Relaxed structures from a DFT study of Ga on Al's site next to interstitial O in Al2O3 (R-3c)

They can include metastable forms and reference structures, such as a clean host or a free molecule. Learned potentials proposed many of the starting structures, and made any amorphous part.

A periodic cell (Al75GaO115), relaxed in DD-r2SCAN (32.2% exact exchange):
191
Lattice="4.7188 10.8976 -4.2966 7.0782 -9.5354 -4.2966 -11.797 -1.3622 -4.2966" pbc="T T T"
O -0.724 -1.473 -11.821
O 1.636 0.112 -11.822
O -0.911 1.363 -11.815
Al 0 -0.006 -10.982
Al -0.001 -2.726 -10.508
Al -2.36 1.363 -10.502
Al 2.362 1.356 -10.507
O -1.632 -5.33 -9.657
O -3.802 -4.082 -9.659
O 0.911 -4.087 -9.67
O -1.634 -2.831 -9.664
O 3.08 -2.839 -9.679
O -3.993 -1.25 -9.666
O 0.718 -1.26 -9.688
O 5.445 -1.25 -9.673
O -1.445 -0.001 -9.67
O 3.285 -0.009 -9.688
O 0.725 1.25 -9.672
O -3.994 1.253 -9.665
O 5.446 1.25 -9.673
O -1.643 2.846 -9.677
O 3.077 2.825 -9.658
O -3.809 4.089 -9.668
O 0.909 4.081 -9.661
O -1.644 5.347 -9.67
Al 2.361 -1.377 -8.858
Al -4.722 -5.442 -8.823
Al 0.004 -5.446 -8.825
Al -2.356 -1.359 -8.83
Al 7.08 -1.348 -8.829
Al -4.719 2.725 -8.829
Al -0.011 2.717 -8.848
Al 4.722 2.717 -8.834
Al -2.363 6.818 -8.835
Al -2.359 -4.087 -8.351
Al 2.358 -4.096 -8.357
Al -4.715 0.001 -8.353
Al 0.003 0.006 -8.357
Al 4.726 -0.018 -8.368
Al 9.438 0.003 -8.352
Al -2.371 4.099 -8.364
Al -4.723 8.176 -8.36
Al -4.718 -8.164 -8.347
Al 2.353 4.078 -8.345
O 1.689 -0.168 -7.617
O -0.764 1.513 -7.563
O -0.914 -9.535 -7.521
O -3.081 -8.284 -7.514
O -5.445 -6.698 -7.509
O -0.724 -6.706 -7.513
O 1.445 -5.458 -7.52
O -3.274 -5.446 -7.509
O -5.445 -4.198 -7.519
O -0.723 -4.205 -7.517
O 3.997 -4.201 -7.519
O -3.077 -2.614 -7.518
O 1.639 -2.64 -7.522
O 6.362 -2.609 -7.517
O -5.618 -1.372 -7.523
O -0.903 -1.356 -7.509
O 3.823 -1.385 -7.531
O 8.525 -1.351 -7.513
O -3.08 -0.112 -7.518
O 6.357 -0.109 -7.52
O -5.431 1.477 -7.515
O 4.013 1.463 -7.539
O 8.715 1.475 -7.515
O -3.279 2.735 -7.525
O 1.428 2.713 -7.493
O 6.165 2.721 -7.517
O -5.442 3.98 -7.519
O -0.728 4.027 -7.532
O 3.994 3.967 -7.518
O 8.714 3.975 -7.519
O -7.8 5.563 -7.517
O -3.087 5.567 -7.524
O 1.634 5.566 -7.525
O -5.633 6.811 -7.526
O -0.922 6.831 -7.526
O -3.086 8.069 -7.529
Al -7.082 -6.811 -6.685
Al -2.362 -6.813 -6.676
Al 2.362 -6.813 -6.68
Al -4.716 -2.73 -6.686
Al 0.003 -2.745 -6.681
Al 4.729 -2.731 -6.685
Al 9.44 -2.71 -6.68
Al 2.397 1.309 -6.747
Al -7.054 1.39 -6.66
Al -2.366 1.368 -6.687
Al 7.08 1.362 -6.681
Al 4.72 5.437 -6.678
Al -4.722 5.452 -6.686
Al 0.003 5.511 -6.681
Al -2.357 9.537 -6.689
Al 2.36 -9.533 -6.208
Al -4.724 -5.452 -6.203
Al -0.004 -5.469 -6.204
Al 4.717 -5.45 -6.207
Al -7.063 -1.36 -6.201
Al -2.364 -1.37 -6.208
Al 2.367 -1.392 -6.22
Al 7.084 -1.362 -6.206
Al -9.439 2.749 -6.178
Al -4.709 2.732 -6.206
Al 4.722 2.723 -6.206
Al -0.068 2.87 -6.248
Al -2.367 6.818 -6.212
Al 2.364 6.815 -6.206
Al 7.075 6.806 -6.208
O 0.83 0.795 -5.808
O 3.085 -8.065 -5.368
O 0.915 -6.824 -5.37
O 5.631 -6.806 -5.361
O -1.642 -5.571 -5.368
O 3.084 -5.566 -5.37
O -8.718 -3.973 -5.376
O -4.003 -3.979 -5.372
O 0.721 -4.024 -5.361
O 5.444 -3.98 -5.372
O -6.166 -2.723 -5.375
O -1.454 -2.744 -5.374
O 3.279 -2.739 -5.371
O 0.729 -1.579 -5.359
O -8.72 -1.463 -5.389
O -3.998 -1.476 -5.372
O 5.452 -1.482 -5.371
O -6.345 0.113 -5.358
O -1.663 0.099 -5.352
O 3.12 0.092 -5.401
O -8.512 1.37 -5.36
O -3.81 1.363 -5.37
O 5.637 1.362 -5.371
O -6.347 2.62 -5.366
O -1.683 2.641 -5.397
O 3.074 2.62 -5.395
O -4.001 4.204 -5.37
O 5.442 4.194 -5.37
O 0.721 4.302 -5.385
O -1.455 5.469 -5.37
O 3.277 5.454 -5.37
O 0.722 6.744 -5.38
O 5.441 6.699 -5.37
O 3.081 8.282 -5.369
O 0.913 9.542 -5.369
O 7.794 -5.546 -5.341
O 0.74 1.917 -4.955
Al 4.718 -8.173 -4.53
Al -2.369 -4.097 -4.537
Al 2.363 -4.101 -4.535
Al -0.053 -0.134 -4.513
Al -9.434 0.006 -4.531
Al -4.714 0.001 -4.531
Al 4.738 -0.013 -4.545
Al -2.368 4.1 -4.532
Al 2.355 4.111 -4.531
Al 4.717 8.172 -4.535
Al 2.359 -6.818 -4.057
Al 0.003 -2.783 -4.06
Al -4.718 -2.715 -4.065
Al 4.716 -2.728 -4.061
Al -7.074 1.361 -4.05
Al -2.363 1.364 -4.053
Al 0.004 5.468 -4.059
Al 4.721 5.452 -4.056
Ga 2.401 1.399 -3.945
O 1.638 -5.35 -3.217
O -0.918 -4.107 -3.218
O 3.805 -4.09 -3.224
O 1.637 -2.854 -3.217
O -3.084 -2.836 -3.227
O -5.442 -1.251 -3.225
O -0.734 -1.298 -3.218
O 3.992 -1.247 -3.229
O -3.28 -0.004 -3.219
O 1.405 -0.038 -3.243
O -0.77 1.214 -3.162
O -5.439 1.253 -3.218
O 4.079 1.257 -3.194
O -3.083 2.837 -3.22
O -0.91 4.084 -3.23
O 3.816 4.093 -3.221
O 1.641 5.374 -3.22
O 1.65 2.931 -3.124
Al -2.372 -1.37 -2.381
Al 2.358 -1.378 -2.387
Al -0.017 2.724 -2.37
Al -0.019 0.002 -1.892
O 0.911 -1.362 -1.077
O -1.643 -0.12 -1.059
O 0.728 1.474 -1.075

A periodic cell (Al75GaO115, charge -2), relaxed in DD-r2SCAN (32.2% exact exchange):
191
Lattice="4.7188 10.8976 -4.2966 7.0782 -9.5354 -4.2966 -11.797 -1.3622 -4.2966" pbc="T T T"
O -0.729 -1.48 -11.816
O 1.623 0.075 -11.802
O -0.967 1.325 -11.816
Al -0.004 -0.011 -10.973
Al -0.001 -2.732 -10.503
Al -2.363 1.35 -10.501
Al 2.306 1.34 -10.521
O -1.603 -5.3 -9.662
O -3.797 -4.093 -9.662
O 0.924 -4.083 -9.666
O -1.633 -2.826 -9.669
O 3.08 -2.828 -9.672
O -3.977 -1.267 -9.679
O 0.714 -1.274 -9.659
O 5.438 -1.243 -9.681
O -1.459 -0.014 -9.668
O 3.267 0.001 -9.67
O -3.989 1.244 -9.666
O 5.438 1.261 -9.672
O -1.641 2.826 -9.67
O 3.094 2.841 -9.734
O -3.809 4.077 -9.662
O -1.636 5.333 -9.671
O 0.698 1.201 -9.614
O 0.878 4.101 -9.606
Al -4.71 -5.466 -8.834
Al 0.035 -5.422 -8.772
Al -2.351 -1.369 -8.827
Al 7.069 -1.359 -8.839
Al 2.351 -1.35 -8.829
Al -4.718 2.71 -8.831
Al 0.008 2.72 -8.828
Al 4.701 2.737 -8.837
Al -2.359 6.803 -8.837
O -1.756 -7.636 -8.72
Al -2.332 -4.089 -8.359
Al 2.377 -4.059 -8.359
Al -4.712 -0.033 -8.367
Al 4.706 0.011 -8.361
Al 9.435 -0.009 -8.355
Al -2.36 4.079 -8.355
Al 2.343 4.103 -8.445
Al -4.722 8.191 -8.353
Al -4.762 -8.21 -8.336
Al 0.002 0.009 -8.34
O -0.92 -9.554 -7.529
O -5.459 -6.705 -7.524
O -3.239 -5.485 -7.537
O 1.523 -5.392 -7.509
O -5.415 -4.226 -7.523
O 3.996 -4.181 -7.524
O -0.702 -4.147 -7.507
O -3.052 -2.627 -7.511
O 1.642 -2.602 -7.513
O 6.357 -2.613 -7.531
O -5.541 -1.433 -7.532
O 3.818 -1.374 -7.541
O 8.527 -1.366 -7.52
O -0.912 -1.346 -7.506
O -3.081 -0.114 -7.516
O 1.64 -0.118 -7.52
O 6.354 -0.118 -7.535
O -5.428 1.459 -7.53
O -0.749 1.479 -7.526
O 3.986 1.48 -7.524
O 8.694 1.459 -7.528
O -3.283 2.722 -7.519
O 1.452 2.727 -7.525
O 6.165 2.724 -7.52
O -5.451 3.965 -7.513
O -0.747 3.975 -7.509
O 3.988 3.978 -7.534
O 8.703 3.973 -7.51
O -7.795 5.561 -7.521
O -3.086 5.554 -7.522
O 1.639 5.581 -7.518
O -5.631 6.804 -7.521
O -0.916 6.812 -7.529
O -3.081 8.054 -7.521
O -3.336 -8.382 -7.302
O -0.491 -6.568 -7.33
Al -2.258 -6.954 -7.01
Al -7.079 1.292 -6.765
Al -7.074 -6.817 -6.675
Al 2.354 -6.785 -6.67
Al -4.683 -2.764 -6.684
Al 9.445 -2.755 -6.683
Al 0.006 -2.696 -6.672
Al 4.727 -2.724 -6.693
Al -2.366 1.367 -6.681
Al 7.072 1.356 -6.695
Al -4.721 5.445 -6.685
Al 0.001 5.45 -6.698
Al 4.702 5.444 -6.684
Al -2.376 9.539 -6.69
Al 2.345 1.362 -6.604
Al -7.036 -1.397 -6.259
O -8.788 0.836 -6.259
Al 2.355 -9.529 -6.209
Al -4.679 -5.493 -6.199
Al 4.705 -5.439 -6.21
Al -2.359 -1.354 -6.198
Al 2.365 -1.359 -6.215
Al 7.108 -1.377 -6.223
Al -4.75 2.72 -6.202
Al 0.002 2.732 -6.213
Al 4.71 2.718 -6.218
Al -2.363 6.817 -6.215
Al 2.351 6.812 -6.209
Al 7.071 6.797 -6.198
Al 0.006 -5.398 -6.105
Al -9.371 2.608 -6.045
O 3.08 -8.063 -5.37
O 5.6 -6.816 -5.37
O 7.761 -5.57 -5.381
O 3.092 -5.548 -5.355
O -8.716 -4.004 -5.366
O -3.985 -3.978 -5.378
O 5.443 -3.981 -5.371
O -6.151 -2.741 -5.376
O -1.439 -2.704 -5.355
O 3.284 -2.73 -5.376
O -8.688 -1.527 -5.382
O -3.995 -1.469 -5.361
O 0.728 -1.462 -5.361
O 5.472 -1.506 -5.396
O -6.4 0.12 -5.377
O -1.648 0.117 -5.362
O 3.114 0.069 -5.429
O 0.87 1.349 -5.43
O 5.674 1.339 -5.429
O -3.828 1.363 -5.37
O -6.412 2.594 -5.362
O -1.65 2.618 -5.367
O 3.095 2.637 -5.352
O -4 4.194 -5.382
O 0.699 4.246 -5.421
O 5.444 4.189 -5.374
O -1.463 5.464 -5.375
O 3.271 5.456 -5.375
O 0.71 6.726 -5.387
O 5.441 6.693 -5.362
O 3.077 8.284 -5.367
O 0.906 9.538 -5.376
O 0.952 -6.786 -5.318
O -1.616 -5.51 -5.317
O 0.743 -3.942 -5.342
Al -9.37 0.099 -4.681
Al 4.739 -0.05 -4.637
Al 4.698 -8.185 -4.531
Al -2.353 -4.079 -4.524
Al 2.375 -4.075 -4.519
Al -4.751 0.004 -4.539
Al 0.022 0.036 -4.543
Al -2.366 4.094 -4.539
Al 2.317 4.117 -4.517
Al 4.719 8.168 -4.529
Al 4.74 -2.752 -4.058
Al -4.72 -2.721 -4.066
Al -2.368 1.362 -4.058
Al 4.707 5.441 -4.058
Al 0 5.452 -4.068
Al 2.354 -6.809 -4.045
Al 0.005 -2.702 -4.044
Al -7.093 1.436 -3.971
Ga 2.446 1.467 -3.751
O 4.268 1.122 -3.401
O 1.396 2.968 -3.399
O 1.635 -5.332 -3.208
O -0.904 -4.06 -3.2
O 3.807 -4.098 -3.219
O -3.085 -2.82 -3.226
O 1.644 -2.834 -3.212
O 4.016 -1.303 -3.232
O -5.452 -1.246 -3.231
O -0.724 -1.242 -3.214
O -3.284 0.003 -3.221
O 1.441 -0.025 -3.197
O -0.74 1.248 -3.215
O -5.439 1.262 -3.211
O -3.093 2.836 -3.221
O -0.963 4.115 -3.225
O 3.803 4.097 -3.225
O 1.627 5.383 -3.247
Al -2.363 -1.356 -2.387
Al 2.384 -1.384 -2.371
Al -0.05 2.755 -2.393
Al -0.005 -0.001 -1.899
O 0.909 -1.374 -1.071
O -1.648 -0.117 -1.073
O 0.688 1.473 -1.062

A periodic cell (Al75GaO115, charge +1, net moment 1 μB), relaxed in r2SCAN:
191
Lattice="4.7594 10.9914 -4.332 7.1392 -9.6175 -4.332 -11.8986 -1.3739 -4.332" pbc="T T T"
O -0.732 -1.49 -11.9
O 1.652 0.113 -11.912
O -0.919 1.373 -11.911
Al 0 -0.005 -11.071
Al -0.002 -2.747 -10.579
Al -2.387 1.371 -10.591
Al 2.388 1.373 -10.593
O 0.734 1.262 -9.754
O 5.489 1.264 -9.75
O -1.659 2.868 -9.767
O -3.848 4.117 -9.753
O 0.922 4.125 -9.764
O -1.671 5.402 -9.775
O -1.646 -5.386 -9.747
O -3.831 -4.126 -9.75
O 0.918 -4.12 -9.74
O -1.648 -2.859 -9.74
O 3.098 -2.854 -9.746
O -4.026 -1.261 -9.745
O 0.725 -1.258 -9.743
O 5.484 -1.255 -9.749
O -1.455 0.01 -9.736
O 3.302 0.002 -9.747
O -4.032 1.262 -9.743
O 3.103 2.856 -9.738
Al -0.005 2.748 -8.997
Al -4.754 -5.498 -8.913
Al 0.002 -5.494 -8.901
Al -2.375 -1.375 -8.905
Al 2.377 -1.372 -8.91
Al 7.136 -1.355 -8.902
Al -4.765 2.743 -8.903
Al 4.764 2.747 -8.912
Al -2.382 6.883 -8.913
Al -2.418 4.154 -8.46
Al -4.755 -8.243 -8.418
Al -2.376 -4.122 -8.423
Al 2.368 -4.117 -8.419
Al -4.748 0.001 -8.419
Al -0.003 0.012 -8.42
Al 4.767 -0.013 -8.434
Al 9.519 -0.003 -8.404
Al 2.378 4.131 -8.428
Al -4.769 8.241 -8.409
O -0.75 4.14 -7.672
O -0.92 -9.615 -7.58
O -3.104 -8.355 -7.581
O -5.487 -6.76 -7.587
O -0.727 -6.762 -7.581
O -3.3 -5.495 -7.586
O 1.459 -5.497 -7.578
O -5.486 -4.235 -7.59
O -0.728 -4.237 -7.577
O 4.028 -4.233 -7.581
O -3.097 -2.635 -7.58
O 1.648 -2.638 -7.572
O 6.413 -2.634 -7.585
O -5.652 -1.389 -7.587
O -0.913 -1.36 -7.565
O 3.841 -1.381 -7.583
O 8.597 -1.372 -7.572
O -3.098 -0.109 -7.576
O 1.663 -0.115 -7.598
O 6.41 -0.111 -7.579
O -5.468 1.488 -7.572
O -0.735 1.544 -7.59
O 4.05 1.482 -7.596
O 8.789 1.485 -7.571
O 6.216 2.745 -7.577
O -3.298 2.762 -7.592
O 1.427 2.759 -7.569
O -5.492 4.008 -7.579
O 4.02 3.996 -7.572
O 8.789 4.007 -7.585
O -7.87 5.599 -7.576
O -3.122 5.624 -7.589
O 1.647 5.626 -7.599
O -5.687 6.867 -7.573
O -0.939 6.916 -7.595
O -3.118 8.144 -7.583
Al -7.141 -6.869 -6.761
Al -2.388 1.378 -6.751
Al 2.434 1.365 -6.81
Al 0.004 5.621 -6.754
Al -2.379 -6.866 -6.747
Al 2.382 -6.867 -6.736
Al -4.747 -2.756 -6.747
Al -0.004 -2.758 -6.734
Al 4.769 -2.752 -6.743
Al 9.519 -2.75 -6.74
Al -7.1 1.403 -6.709
Al 7.139 1.372 -6.738
Al -4.768 5.498 -6.739
Al 4.76 5.477 -6.731
Al -2.376 9.622 -6.743
Al -0.128 3.02 -6.464
Al 2.378 -9.613 -6.253
Al -4.768 -5.489 -6.268
Al 0 -5.507 -6.256
Al 4.759 -5.5 -6.254
Al -2.379 -1.377 -6.257
Al 2.389 -1.406 -6.257
Al 7.153 -1.377 -6.258
Al 4.76 2.741 -6.255
Al -4.745 2.759 -6.254
Al -2.404 6.888 -6.26
Al 2.392 6.873 -6.254
Al 7.131 6.857 -6.255
Al -7.111 -1.377 -6.238
Al -9.514 2.755 -6.245
O 0.941 0.96 -5.515
O -1.724 2.704 -5.484
O 0.721 4.364 -5.473
O 3.111 -8.134 -5.413
O 0.922 -6.875 -5.413
O 5.682 -6.875 -5.416
O -1.653 -5.611 -5.416
O 3.112 -5.615 -5.416
O 7.868 -5.613 -5.416
O -8.793 -4.015 -5.415
O -4.035 -4.009 -5.423
O 0.732 -4.039 -5.406
O 5.495 -4.02 -5.423
O -1.457 -2.757 -5.412
O 3.309 -2.762 -5.414
O -6.211 -2.744 -5.419
O -8.786 -1.482 -5.425
O -4.025 -1.481 -5.414
O 0.733 -1.544 -5.391
O 5.504 -1.503 -5.42
O -6.394 0.116 -5.397
O -1.644 0.112 -5.393
O 3.149 0.084 -5.435
O -8.589 1.37 -5.42
O -3.828 1.376 -5.412
O 5.68 1.371 -5.414
O -6.4 2.642 -5.411
O 3.041 2.61 -5.442
O -4.038 4.246 -5.414
O 5.477 4.218 -5.407
O -1.472 5.527 -5.423
O 3.3 5.489 -5.415
O 5.485 6.746 -5.409
O 0.729 6.812 -5.428
O 3.104 8.346 -5.399
O 0.919 9.626 -5.408
O 0.392 2.101 -5.055
Al 4.755 -8.246 -4.567
Al -2.391 -4.124 -4.579
Al 2.39 -4.138 -4.573
Al -9.509 0 -4.566
Al -4.753 0.002 -4.566
Al 4.81 -0.031 -4.58
Al 2.361 4.136 -4.589
Al -2.399 4.161 -4.562
Al 4.754 8.227 -4.559
Al -0.088 -0.194 -4.455
Al 2.378 -6.879 -4.089
Al 0.009 -2.829 -4.079
Al 4.761 -2.758 -4.092
Al -4.756 -2.726 -4.101
Al -7.13 1.372 -4.078
Al -2.397 1.366 -4.074
Al -0.004 5.516 -4.102
Al 4.755 5.489 -4.084
Ga 2.486 1.322 -3.929
O 3.835 -4.129 -3.258
O -3.111 -2.859 -3.253
O 4.034 -1.261 -3.253
O -3.105 2.861 -3.25
O -0.916 4.106 -3.275
O 3.835 4.103 -3.256
O 1.649 5.384 -3.257
O 1.649 -5.399 -3.244
O -0.925 -4.151 -3.241
O 1.654 -2.883 -3.237
O -5.487 -1.255 -3.249
O -0.743 -1.347 -3.207
O 1.42 -0.065 -3.209
O -3.303 -0.009 -3.241
O -0.771 1.189 -3.185
O -5.48 1.268 -3.244
O 4.158 1.258 -3.211
O 1.645 2.876 -3.223
Al -2.403 -1.391 -2.383
Al 2.394 -1.412 -2.382
Al -0.023 2.73 -2.395
Al -0.01 -0.016 -1.85
O 0.921 -1.389 -1.056
O -1.658 -0.128 -1.054
O 0.736 1.481 -1.076
